CaCdBr$_4$ (C2/m, No. 12) (on the lattice of CaCdCl4) was studied in PET-OMat-S+D3(BJ) (machine-learned potential), where its bulk modulus B equals 46 GPa.

Within PBEsol, NbZr$_2$O$_6$ (P$\bar{3}$m1, No. 164) (+3.6% biaxial strain in the (0001) plane) (remark: doubtful: the average over energy may be far from the value at the Fermi level itself, and can even change the other way) is found to have a DOS near E$_F$ (about ±0.2 eV) of 0.637 states/eV per atom.

InGaAlP$_3$ (Pmm2, No. 25) was studied in PET-OMat-S (machine-learned potential) (remark: without LO-TO splitting), where its maximum zone-center phonon frequency (no LO-TO splitting) equals 439 cm^-1.

Within SevenNet-l3i5 (machine-learned potential), HfGeSi$_4$N$_8$ (Pm, No. 6) is found to have a V/N of 12 Å3/atom.

Within PBE, Pb$_2$ZrNbO$_6$ (P4/mmm, No. 123) is found to have a formation energy per atom of -2.2 eV/atom.

ordered Sn$_{0.5}$Si$_{0.5}$O$_2$ (F222, No. 22) was studied in PBEsol, where its V/N equals 17 Å3/atom.

Within RPBE, LaAu$_3$GeAl (P2/m, No. 10) is found to have a V/N of 21 Å3/atom.

Within PBE, HfTa$_2$Nb$_4$N$_7$ (Cm, No. 8) (-0.5% biaxial strain in the (001) plane) is found to have a longest Ta bond length in the first coordination shell of 2.266 angstrom and a strain component in the direction normal to (001) of 0.471 %.

Y$_2$CdSe$_4$ (Fd$\bar{3}$m, No. 227) (at 1.5 GPa) was studied in RPBE, where its electron band mass equals 0.17 m0.

Within r²SCAN+rVV10, B2 lead telluride is found to have a DOS near E$_F$ (about ±0.2 eV) of 0.537 states/eV per atom, a mean Fermi velocity ⟨v$_F$⟩ of 5.975 10⁵ m/s and a total energy with respect to the NaCl-type structure of 253.9 meV atom⁻¹.

Within PBE, ScHfCr$_4$ (P$\bar{3}$m1, No. 164) is found to have a formation energy per atom of 0.0 eV/atom.

AsB$_3$O$_6$ (C2, No. 5) was studied in GW (G₀W₀@PBE), where its calculated minimum direct energy gap equals 7.363 eV.